Simulation summary

r2SCAN+D3(BJ)+SOC run on VSiC₂ in No. 156, P replacing Si (site 2 of 3), 1 in 12 finished: average DOS within approximately ±0.4 eV of the Fermi level = 0.351 states/eV per atom
PBEsol run on intermetallic ZrTi₄Mn in No. 12 finished: E_form = -0.08 eV/atom
OFR2 run on A15 Nb₃Si, Pt replacing Nb, 1 in 24 finished: average DOS within approximately ±0.4 eV of the Fermi level = 0.879 states/eV per atom
rVV10 run on 2H-tantalum diselenide in No. 194, Sn replacing Se, 1 in 16 finished: average DOS within approximately ±0.4 eV of the Fermi level = 0.658 states/eV per atom
rVV10 run on ScBi₂SbSe₆ in No. 8, 2D slab, 2 layers finished: average electron effective mass = 0.22 m_0
r²SCAN run on zirconium lead oxide (Zr₃PbO₈) in No. 121, neutral Zr monovacancy (8-fold site), 24-atom cell, from the pure elements finished: energy of formation = 17.18 eV
r²SCAN run on copper indium silicide (Cu₆InSi) in No. 25, neutral interstitial H, 32-atom cell, from the pure elements finished: energy of formation = 0.77 eV
HSE06 run on AgZnPO4 in I-4, Sn substituting for P, 1 in 5 (remark: doubtful: it includes the strain energy of another functional's geometry) finished: substitutional energy = 7.31 eV